V3Co7 [C2/m], +1% biaxial strain in the (100) plane | DFT-r2SCAN | lattice constant a 12.66 Å | lattice constant b 3.532 Å | lattice constant c 4.990 Å | density 8.640 g/cm³ | mean distance to the nearest neighbour 2.423 Å | shortest distance from V to its first shell of neighbours 2.381 Å
La3PbN2 [I4/mmm] | DFT-PBEsol | density of states within about 0.2 eV of the Fermi level 0.592 states/eV per atom
β-tellurium dioxide, under uniaxial strain of +0.8% in the [001] direction | r2SCAN+D3(BJ) | hole mass (harmonic mean over directions) 0.867 m_e
ZrTiSi<sub>4</sub> [P-1] | N12-SX | theoretical band gap 0.00 eV
V<sub>11</sub>Ir [Immm] | DFT-r2SCAN | density 7.874 g/cm³ | mean distance to the nearest neighbour 2.540 Å | lattice constant a 4.241 Å | lattice constant b 5.966 Å | lattice constant c 12.55 Å | mean distance from the Ir site to its 8 nearest neighbours 2.599 Å
WCrS6 [P4/nmm] | DFT-PBEsol | theoretical band gap 0.00 eV
Ca<sub>3</sub>CuN<sub>2</sub>O [P4/mmm] | DFT-PBEsol | bulk modulus 99 GPa
Ba<sub>2</sub>Au<sub>3</sub>In<sub>4</sub>Ga [P-4m2], biaxial ε<sub>∥</sub> = -1.5%, (100) plane | r2SCAN+rVV10 | density of states within about 0.2 eV of the Fermi level 0.498 states/eV per atom
1T-SnSe2 [P-3m1] | HSE06+D3(BJ) | theoretical band gap 1.32 eV [experiment: band gap 1.03 eV (CdI2 type, single crystal, 77 K, indirect, forbidden transitions, phonon energy ignored, optical absorption edge)]
HfV<sub>2</sub>SnS<sub>8</sub> [P2/m], using the TiV<sub>2</sub>SnS<sub>8</sub> cell parameters | BEEF-vdW (remark: doubtful: it relaxed to a cell whose proportions differ from the given one's by over 8%) | theoretical band gap 0.00 eV
CoTiCl6 [R-3], on the lattice of MnTiCl6 | DFT-r2SCAN | largest spin moment on one atom 2.621 μB | median energy of the optical transitions 4.117 eV
AgFeClBr<sub>3</sub> [P1] | DFT-HSE06 | largest spin moment on one atom 3.939 μB
LiSc<sub>2</sub>BiO<sub>6</sub> [R3], R3-type order, 12% pairs of dissimilar atoms | MACE-MPA-0 (machine-learned potential) | volume 13.0 Å³/atom
W<sub>2</sub>ZrS<sub>5</sub>Te [P3m1] | DFT (LDA) (remark: doubtful: it includes the strain energy of another functional's geometry) | formation energy -0.94 eV/atom
TiTaMoIr [F-43m] | DFT-PBEsol | density of states within about 0.2 eV of the Fermi level 0.301 states/eV per atom | mean Fermi velocity 4.133 10⁵ m/s | shear modulus (Hill average) 121.0 GPa | Young's modulus (Hill average) 313.2 GPa | elastic constant C11 462.1 GPa | elastic constant C12 148.4 GPa
RhPd [I4<sub>1</sub>/amd] | optPBE-vdW | volume 14.8 Å³/atom